First-principles data

According to RPBE//rev-vdW-DF2, the elementary step SiBr3N(CH3)2* → N(CH3)2* + SiBr3* over the Si termination of hexagonal MoSi2(10-11) (remark: a lower path, on which other bonds change too, may exist; the reactant is unbound in this method, so this means little) has an activation barrier from the adsorbed reactant of 1.68 eV.
According to rev-vdW-DF2, the reaction SiCl(CH3)2* → Si(CH3)2* + Cl* on W(110) (remark: this method missed its lab check) has an activation barrier from the adsorbed reactant of 0.04 eV.
At the rev-vdW-DF2 level, the Mo(CO)4* fragmentation step giving Mo(CO)3* + CO* on an Mo(110) slab (remark: this method missed its lab check) shows an activation barrier from the adsorbed reactant of 0.21 eV.
At the RPBE//rev-vdW-DF2 level, the reaction CH3CHO* → CH2CHO* + H* on Cu(111) (remark: the reactant is unbound in this method, so this means little) shows an activation barrier from the adsorbed reactant of 1.48 eV.
At the r²SCAN+rVV10//rev-vdW-DF2 level, the reaction CH3O* → CH3* + O* on Ni/Si-terminated NiSi(010) (axes b < a < c) (remark: the same calculation in rev-vdW-DF2 missed its lab check) shows an activation barrier from the adsorbed reactant of 1.38 eV.
At the r²SCAN+rVV10//rev-vdW-DF2 level, the reaction Al(CH3)I* → AlI* + CH3* on Al-terminated θ-CuAl2(001) (remark: the same calculation in rev-vdW-DF2 missed its lab check) shows an activation barrier from the adsorbed reactant of 0.60 eV.
According to RPBE//rev-vdW-DF2, scission of SiH2Cl2* into SiH2Cl* and Cl* on the (011) face of PtSi terminated by Si (axes b < a < c) (remark: the reactant is unbound in this method, so this means little) has an activation barrier from the adsorbed reactant of 0.67 eV.
According to RPBE//rev-vdW-DF2, SiF3CH3* → CH3* + SiF3* on Si-terminated RhSi(011) (MnP-type, b < a < c) (remark: the reactant is unbound in this method, so this means little) has an activation barrier from the adsorbed reactant of 1.85 eV.
According to optB88-vdW//rev-vdW-DF2, the reaction CH3C(C)NH* → CH3CNH* + C* on Rh(111) (remark: the same calculation in rev-vdW-DF2 missed its lab check) has an activation barrier from the adsorbed reactant of 0.81 eV.
At the optB88-vdW//rev-vdW-DF2 level, the reaction chain-C6* → CCCC* + C2* on Al/Ni-terminated NiAl(110) (chain-C6: a chain of bare carbon atoms) (remark: the same calculation in rev-vdW-DF2 missed its lab check) shows an activation barrier from the adsorbed reactant of 1.17 eV.
According to rev-vdW-DF2, CH3CH(CH3)OH_ads → CH3CH(CH3)O_ads + H_ads on silicon-terminated TiSi2(111) with the C54 structure (remark: this method missed its lab check) has an activation barrier from the adsorbed reactant of 0.41 eV and an energy of the transition state relative to the gas-phase reactant of -0.16 eV.
According to r²SCAN+rVV10//rev-vdW-DF2, the reaction RuCl2(CO)2* → RuCl(CO)2* + Cl* on Ru(0001) (remark: the same calculation in rev-vdW-DF2 missed its lab check) has an activation barrier from the adsorbed reactant of 0.09 eV.
According to RPBE//rev-vdW-DF2, the reaction CH3C(CH3)NCCH* → CH3C(CH3)N* + CHC* on Co/Si-terminated CoSi(100) (remark: the barrier may be too low, as DFT didn't follow the whole path) has an activation barrier from the adsorbed reactant of 0.97 eV and an energy of the transition state relative to the gas-phase reactant of -0.41 eV.
According to RPBE//rev-vdW-DF2, the reaction SiH2(CH3)2* → SiH2CH3* + CH3* on Co(0001) (remark: the path may rise further; it probably has a faster way to split; only an estimate, as no saddle converged; further bonds break past the saddle; the reactant is unbound in this method, so this means little) has an activation barrier from the adsorbed reactant of 0.27 eV.
According to RPBE//rev-vdW-DF2, transfer of the cyclo-CCHCHCHCH ligand from the Ir adatom of Ir(cyclo-CCHCHCHCH)* to the Ir(211) surface has an activation barrier from the adsorbed reactant of 1.32 eV.
At the r²SCAN+rVV10//rev-vdW-DF2 level, the reaction CH2CNH* → CH2CN* + H* on Si-terminated IrSi(011) (axes b < a < c) (remark: the same calculation in rev-vdW-DF2 missed its lab check) shows an activation barrier from the adsorbed reactant of 1.66 eV and an energy of the transition state relative to the gas-phase reactant of -1.29 eV.
According to r²SCAN+rVV10//rev-vdW-DF2, *CHOH → *COH + *H on the N/Ti-terminated TiN(100) facet (remark: the same calculation in rev-vdW-DF2 missed its lab check) has an activation barrier from the adsorbed reactant of 1.29 eV.
According to RPBE//rev-vdW-DF2, the formation of CH2* and C* from CH2C* on the Ni-terminated (100) facet of δ-phase Ni2Si (axis convention b < a < c) has an activation barrier from the adsorbed reactant of 1.68 eV.
According to rev-vdW-DF2, the reaction CNH* → NH* + C* on Sc/Si-terminated ScSi(010) (axes c < a < b) (remark: this method missed its lab check; the program warned about an electronic state) has an activation barrier from the adsorbed reactant of 1.18 eV.
At the optB88-vdW//rev-vdW-DF2 level, *Rh(CH2CHCH2)2 → *Rh(CH2CHCH2)(CH2CHCH) + *H on the Al/Rh-terminated RhAl(110) facet (remark: the same calculation in rev-vdW-DF2 missed its lab check) shows an activation barrier from the adsorbed reactant of 0.46 eV.
At the optB88-vdW//rev-vdW-DF2 level, AlBrI2* → AlI2* + Br* on the Al-terminated Al3Ta(110) surface (remark: the same calculation in rev-vdW-DF2 missed its lab check) shows an activation barrier from the adsorbed reactant of 0.35 eV and an energy of the transition state relative to the gas-phase reactant of -2.20 eV.
At the r²SCAN+rVV10//rev-vdW-DF2 level, the decomposition of adsorbed Al(N(CH3)2)Br to adsorbed AlBr and N(CH3)2 on the aluminum-terminated (110) surface of γ-TiAl (remark: the same calculation in rev-vdW-DF2 missed its lab check; the slab's lower magnetic state isn't used) shows an activation barrier from the adsorbed reactant of 1.02 eV.
At the r²SCAN+rVV10//rev-vdW-DF2 level, the reaction CHCC* → CH* + C2* on Al/Co-terminated CoAl(110) (remark: the same calculation in rev-vdW-DF2 missed its lab check; the energy of spin polarization is rev-vdW-DF2's; the barrier may be too low, as DFT didn't follow the whole path; the slab's lower magnetic state isn't used) shows an activation barrier from the adsorbed reactant of 0.78 eV.
According to optB88-vdW//rev-vdW-DF2, SiHOH* → SiOH* + H* on the Si-terminated Mo3Si(110) surface (remark: the same calculation in rev-vdW-DF2 missed its lab check; the top lies below the separated reactants or products) has an activation barrier from the adsorbed reactant of 0.22 eV.